First-principles data

[DD-PBE0 on HSE06 geometries] AlN, antisite N on the Al sublattice (NAl), charge +1, spin 1/2, about Cs symmetry, nucleus: Al with 4 N at 1.86 to 2.09 Å, 3.09 Å from the atom with the most spin, mean of 2 alike: quadrupole coupling eQVzz/h of ²⁷Al = 10.9 MHz, net spin on the atom (in its Voronoi cell) = 0.005 electrons
[HSE06] corundum (Al2O3), C-vacancy pair (CAl–VAl), charge +1, spin 3/2, about C1 symmetry, nucleus: Al with 6 O at 1.89 to 1.95 Å, part of the defect, 3.71 Å from the atom with the most spin (remark: a state with opposed spins is lower; the ground state is unsure): quadrupole coupling eQVzz/h of ²⁷Al = 3.71 MHz, field-gradient asymmetry η = 0.16, net spin on the atom (in its Voronoi cell) = 0.000 electrons